Computed values

## tetragonal SrMgSnZrO6 (space group I-4, tetragonal)
MACE-MPA-0 (machine-learned potential) results
remark: doubtful: the cell and its end members may not have kept one structure
energy relative to the composition-weighted average of Sr2SnZrO6 and Mg2SnZrO6 in their I4/m forms: -23.54 meV atom⁻¹